Simulation summary

Q: What does HISS give for a freestanding sheet of monoclinic ordered Hf0.5Zr0.5Se1.5Te0.5 (space group C2/m, no. 12) (2 layers)?
A: The conduction band minimum below the vacuum level is 5.1 eV.